Compound & Symmetry & Method & Remark & Volume [Å³/atom] \\
\hline
ordered LiMg0.75Hg0.25 & Im-3m, cubic & PBE & - & 19.3 \\
Hf3P2SeS2 & Amm2, orthorhombic & PBE & - & 20.0 \\
In6Se3TeS2 & Cm, monoclinic & r2SCAN+rVV10 & - & 29.6 \\
barium strontium zirconium oxide BaSrZr2O6 & P4/mmm, tetragonal & SevenNet-0+D3(BJ) (machine-learned potential) & - & 14.9 \\
Cd-Zr-Ni-In compound CdZrNi2In & Cmmm, orthorhombic & MACE-MPA-0 (machine-learned potential) & doubtful: it relaxed to a cell whose proportions differ from the given one's by over 8% & 17.5 \\
yttrium scandium indium nitride YSc2In2N5 & Imm2, orthorhombic & PBE & - & 12.7 \\
GaInNAs & P3m1, trigonal & PBE & - & 19.7 \\
TiTaNbAl9 & Cm & SevenNet-0 (machine-learned potential) & - & 16.0 \\